Sr2Ca2SbAsO (space group I4mm, #107); r2SCAN+rVV10 and r2SCAN (remark: signs depend on the cell's orientation); piezoelectric stress coefficient (e15) 0.00 C/m²; piezoelectric stress coefficient (e31) -0.11 C/m²; piezoelectric stress coefficient (e33) 0.65 C/m²
Cu3TaTeSe2S (space group Cm, #8); r²SCAN (remark: signs depend on the cell's orientation); piezoelectric stress coefficient (e11) 0.08 C/m²; piezoelectric stress coefficient (e12) 0.02 C/m²; piezoelectric stress coefficient (e13) 0.06 C/m²; piezoelectric stress coefficient (e15) -0.10 C/m²; piezoelectric stress coefficient (e24) 0.11 C/m²; piezoelectric stress coefficient (e26) -0.02 C/m²
Ag2TeS3 (space group Cc, #9); r²SCAN (remark: signs depend on the cell's orientation); piezoelectric stress coefficient (e31) 0.44 C/m²; piezoelectric stress coefficient (e32) 0.47 C/m²; piezoelectric stress coefficient (e33) 0.51 C/m²; piezoelectric stress coefficient (e35) -0.07 C/m²
CdSbP (space group C2); r2SCAN+rVV10 and r2SCAN (remark: signs depend on the cell's orientation); piezoelectric stress coefficient (e14) -0.01 C/m²; piezoelectric stress coefficient (e16) -0.05 C/m²; piezoelectric stress coefficient (e21) -0.31 C/m²; piezoelectric stress coefficient (e22) 0.05 C/m²; piezoelectric stress coefficient (e23) -0.55 C/m²; piezoelectric stress coefficient (e25) 0.31 C/m²
Sr2InGaS5 (space group Cmc21); r²SCAN (remark: signs depend on the cell's orientation); piezoelectric stress coefficient (e15) 0.08 C/m²; piezoelectric stress coefficient (e24) 0.10 C/m²; piezoelectric stress coefficient (e31) -0.04 C/m²; piezoelectric stress coefficient (e32) 0.55 C/m²; piezoelectric stress coefficient (e33) 0.02 C/m²
La2Si2O7 (space group P1, #1); r²SCAN (remark: signs depend on the cell's orientation); piezoelectric stress coefficient (e21) -0.08 C/m²; piezoelectric stress coefficient (e22) 0.17 C/m²; piezoelectric stress coefficient (e23) 0.41 C/m²; piezoelectric stress coefficient (e24) 0.04 C/m²; piezoelectric stress coefficient (e25) 0.11 C/m²; piezoelectric stress coefficient (e26) 0.18 C/m²
BaIn(BF4)F2 (space group P1); r²SCAN (remark: signs depend on the cell's orientation); piezoelectric stress coefficient (e11) -0.43 C/m²; piezoelectric stress coefficient (e12) -0.25 C/m²; piezoelectric stress coefficient (e13) -0.01 C/m²; piezoelectric stress coefficient (e14) -0.02 C/m²; piezoelectric stress coefficient (e15) 0.05 C/m²; piezoelectric stress coefficient (e16) -0.04 C/m²
lepidocrocite (FeO(OH)) (space group Cmc2_1, #36); r2SCAN+U+rVV10 and HSE06 (remark: signs depend on the cell's orientation); piezoelectric stress coefficient (e15) 0.04 C/m²; piezoelectric stress coefficient (e24) 0.77 C/m²; piezoelectric stress coefficient (e31) 0.30 C/m²; piezoelectric stress coefficient (e32) 0.69 C/m²; piezoelectric stress coefficient (e33) 0.58 C/m²
CdZn3O4 (space group P3m1, #156); r²SCAN (remark: signs depend on the cell's orientation); piezoelectric stress coefficient (e15) -0.62 C/m²; piezoelectric stress coefficient (e22) 0.12 C/m²; piezoelectric stress coefficient (e31) -0.52 C/m²; piezoelectric stress coefficient (e33) 1.14 C/m²
GeV4S8 (space group F-43m, #216); r2SCAN+U and PBEsol+U (remark: signs depend on the cell's orientation); piezoelectric stress coefficient (e14) -0.15 C/m²; piezoelectric stress coefficient (e16) -0.05 C/m²; piezoelectric stress coefficient (e21) -0.11 C/m²; piezoelectric stress coefficient (e22) 0.03 C/m²; piezoelectric stress coefficient (e23) 0.07 C/m²; piezoelectric stress coefficient (e25) -0.16 C/m²
CuAl2Cr3Se8 (space group R3m, #160); r2SCAN and PBEsol+U (remark: signs depend on the cell's orientation); piezoelectric stress coefficient (e15) 0.05 C/m²; piezoelectric stress coefficient (e22) 0.04 C/m²; piezoelectric stress coefficient (e31) 0.07 C/m²; piezoelectric stress coefficient (e33) -0.10 C/m²
ZnIn2S4 (space group R3m, #160); r2SCAN+rVV10 and r2SCAN (remark: signs depend on the cell's orientation); piezoelectric stress coefficient (e15) 0.05 C/m²; piezoelectric stress coefficient (e22) -0.05 C/m²; piezoelectric stress coefficient (e31) 0.33 C/m²; piezoelectric stress coefficient (e33) 1.08 C/m²
AuSiAs (space group C2, #5); r²SCAN (remark: signs depend on the cell's orientation); piezoelectric stress coefficient (e34) 0.28 C/m²; piezoelectric stress coefficient (e36) -0.29 C/m²
Mg2MoO4 (space group P4122); r2SCAN+U and HSE06 (remark: signs depend on the cell's orientation); piezoelectric stress coefficient (e14) 0.04 C/m²
SrYAl3O7 (space group Cmm2, #35); r²SCAN (remark: signs depend on the cell's orientation); piezoelectric stress coefficient (e15) -0.48 C/m²; piezoelectric stress coefficient (e24) 0.69 C/m²; piezoelectric stress coefficient (e31) 0.15 C/m²; piezoelectric stress coefficient (e32) 0.27 C/m²; piezoelectric stress coefficient (e33) 0.34 C/m²
BaCrF5 (space group P212121); r2SCAN+U and HSE06 (remark: signs depend on the cell's orientation); piezoelectric stress coefficient (e14) 0.10 C/m²; piezoelectric stress coefficient (e25) 0.00 C/m²; piezoelectric stress coefficient (e36) 0.09 C/m²
Ca2SiB2O7 (space group P-42_1m, #113); r²SCAN (remark: signs depend on the cell's orientation); piezoelectric stress coefficient (e14) 0.16 C/m²; piezoelectric stress coefficient (e36) 0.15 C/m²
CaCuRhF6 (space group P42nm); r²SCAN (remark: signs depend on the cell's orientation); piezoelectric stress coefficient (e15) 0.26 C/m²; piezoelectric stress coefficient (e31) 0.01 C/m²; piezoelectric stress coefficient (e33) -0.31 C/m²
CaLa3Co2O8 (space group Cm, #8); r2SCAN+U and HSE06 (remark: signs depend on the cell's orientation); piezoelectric stress coefficient (e11) 0.33 C/m²; piezoelectric stress coefficient (e12) -0.08 C/m²; piezoelectric stress coefficient (e13) -0.01 C/m²; piezoelectric stress coefficient (e15) 0.09 C/m²; piezoelectric stress coefficient (e24) -0.14 C/m²; piezoelectric stress coefficient (e26) 0.13 C/m²
BaAg2TiSe3S (space group P1); r2SCAN+rVV10 and r2SCAN (remark: signs depend on the cell's orientation); piezoelectric stress coefficient (e11) -0.01 C/m²; piezoelectric stress coefficient (e12) -0.11 C/m²; piezoelectric stress coefficient (e13) 0.05 C/m²; piezoelectric stress coefficient (e14) -0.04 C/m²; piezoelectric stress coefficient (e15) 0.12 C/m²; piezoelectric stress coefficient (e16) -0.01 C/m²
CuPt-ordered In2AsP (space group R3m); r2SCAN+rVV10 and r2SCAN (remark: signs depend on the cell's orientation); piezoelectric stress coefficient (e15) 0.02 C/m²; piezoelectric stress coefficient (e22) 0.02 C/m²; piezoelectric stress coefficient (e31) 0.02 C/m²; piezoelectric stress coefficient (e33) -0.01 C/m²
MoF4 (space group P1, #1); r2SCAN+U+rVV10 and HSE06 (remark: signs depend on the cell's orientation); piezoelectric stress coefficient (e21) -0.04 C/m²; piezoelectric stress coefficient (e22) -0.01 C/m²; piezoelectric stress coefficient (e23) 0.00 C/m²; piezoelectric stress coefficient (e24) 0.01 C/m²; piezoelectric stress coefficient (e25) 0.00 C/m²; piezoelectric stress coefficient (e26) 0.03 C/m²
Mg2ZnP2 (space group P3m1, #156); r²SCAN (remark: signs depend on the cell's orientation); piezoelectric stress coefficient (e15) -0.74 C/m²; piezoelectric stress coefficient (e22) -0.01 C/m²; piezoelectric stress coefficient (e31) 0.55 C/m²; piezoelectric stress coefficient (e33) -2.10 C/m²
Mg4P6N12Te (space group I-43m, #217); r²SCAN (remark: signs depend on the cell's orientation); piezoelectric stress coefficient (e14) 0.35 C/m²
AuGeP (space group C2, #5); r²SCAN (remark: signs depend on the cell's orientation); piezoelectric stress coefficient (e34) 0.15 C/m²; piezoelectric stress coefficient (e36) -0.13 C/m²
IrNb3(PO4)6 (space group R3); r²SCAN (remark: signs depend on the cell's orientation); piezoelectric stress coefficient (e11) 0.00 C/m²; piezoelectric stress coefficient (e14) 0.07 C/m²; piezoelectric stress coefficient (e15) 0.13 C/m²; piezoelectric stress coefficient (e22) 0.11 C/m²; piezoelectric stress coefficient (e31) 0.15 C/m²; piezoelectric stress coefficient (e33) 0.01 C/m²
KVO2(SO4) (space group P2_12_12_1, #19); r²SCAN (remark: signs depend on the cell's orientation); piezoelectric stress coefficient (e14) -0.07 C/m²; piezoelectric stress coefficient (e25) -0.09 C/m²; piezoelectric stress coefficient (e36) -0.07 C/m²
BaCa(BO3)F (space group Cm, #8); r²SCAN (remark: signs depend on the cell's orientation); piezoelectric stress coefficient (e11) 0.34 C/m²; piezoelectric stress coefficient (e12) 0.08 C/m²; piezoelectric stress coefficient (e13) -0.33 C/m²; piezoelectric stress coefficient (e15) 0.14 C/m²; piezoelectric stress coefficient (e24) 0.20 C/m²; piezoelectric stress coefficient (e26) 0.71 C/m²
ZnAl2Te2Se2 (space group P1, #1); r2SCAN+rVV10 and r2SCAN (remark: signs depend on the cell's orientation); piezoelectric stress coefficient (e31) 0.00 C/m²; piezoelectric stress coefficient (e32) 0.01 C/m²; piezoelectric stress coefficient (e33) 0.00 C/m²; piezoelectric stress coefficient (e34) -0.01 C/m²; piezoelectric stress coefficient (e35) -0.03 C/m²; piezoelectric stress coefficient (e36) 0.09 C/m²
Y6FeSi2S14 (space group P3); r2SCAN and HSE06 (remark: signs depend on the cell's orientation); piezoelectric stress coefficient (e11) -0.02 C/m²; piezoelectric stress coefficient (e14) 0.02 C/m²; piezoelectric stress coefficient (e15) 0.23 C/m²; piezoelectric stress coefficient (e22) -0.01 C/m²; piezoelectric stress coefficient (e31) 0.53 C/m²; piezoelectric stress coefficient (e33) -1.98 C/m²
BaAg2SnTeS3 (space group P1, #1); r2SCAN+rVV10 and r2SCAN (remark: signs depend on the cell's orientation); piezoelectric stress coefficient (e31) 0.39 C/m²; piezoelectric stress coefficient (e32) 0.12 C/m²; piezoelectric stress coefficient (e33) 0.76 C/m²; piezoelectric stress coefficient (e34) -0.05 C/m²; piezoelectric stress coefficient (e35) 0.19 C/m²; piezoelectric stress coefficient (e36) 0.39 C/m²
BiGaO3 (space group Pmc2_1, #26); r²SCAN (remark: signs depend on the cell's orientation); piezoelectric stress coefficient (e15) 4.93 C/m²; piezoelectric stress coefficient (e24) 1.28 C/m²; piezoelectric stress coefficient (e31) 0.74 C/m²; piezoelectric stress coefficient (e32) 0.99 C/m²; piezoelectric stress coefficient (e33) 2.37 C/m²